Simulation summary

| Compound | System | Method | Remark | Result |
|---|---|---|---|---|
| scission of surface-bound Mo(OH)F4 into surface-bound MoF4 and OH on Mo(110) | - | harmonic transition-state theory on optB88-vdW//rev-vdW-DF2 | the same calculation in rev-vdW-DF2 missed its lab check on barriers | log10 of the forward rate coefficient in s⁻¹ at 200 °C 12.2; log10 of the forward rate coefficient in s⁻¹ at 300 °C 12.4; log10 of the forward rate coefficient in s⁻¹ at 400 °C 12.5; log10 of the reverse rate constant in s⁻¹ at 300 °C, per site at unit coverages 7.0 |
| the reaction cyclo[CCH2CH2CH(O)CHCH2CH2CH]* + O* → cyclo[CCH(O)CH2CH2CCHCH2CH2]* + OH* on Ru(0001) | - | harmonic transition-state theory on r2SCAN+rVV10//rev-vdW-DF2 | the same calculation in rev-vdW-DF2 missed its lab check on barriers | common logarithm of the rate constant of the forward reaction in s⁻¹ per site, at 200 °C and unit coverages -1.4; common logarithm of the rate constant of the forward reaction in s⁻¹ per site, at 300 °C and unit coverages 1.2; common logarithm of the rate constant of the forward reaction in s⁻¹ per site, at 400 °C and unit coverages 3.0; log10 of the reverse rate constant in s⁻¹ at 300 °C, per site at unit coverages 6.2 |
| N2H4(ads) → NH2NH(ads) + H(ads) on Ir(111) at a F precoverage of 7.8 nm⁻² | cell cross-section 1.03 nm^2 | harmonic transition-state theory on r2SCAN+rVV10//rev-vdW-DF2 | the same calculation in rev-vdW-DF2 missed its lab check on clean surfaces' barriers; the barrier may be too high, as the path starts above the reactants' lowest state | log10 of the forward rate coefficient in s⁻¹ at 200 °C -4.2; log10 of the forward rate coefficient in s⁻¹ at 300 °C -1.1; log10 of the forward rate coefficient in s⁻¹ at 400 °C 1.1; log10 of the reverse rate constant in s⁻¹ at 300 °C, per site at unit coverages 2.9 |
| scission of surface-bound RhCl(CO) into surface-bound RhCl and CO on Rh(211) | - | harmonic transition-state theory on optB88-vdW//rev-vdW-DF2 | the same calculation in rev-vdW-DF2 missed its lab check on barriers | log10 of the forward rate coefficient in s⁻¹ at 200 °C 10.7; log10 of the forward rate coefficient in s⁻¹ at 300 °C 11.1; log10 of the forward rate coefficient in s⁻¹ at 400 °C 11.4; log10 of the reverse rate constant in s⁻¹ at 300 °C, per site at unit coverages 9.5 |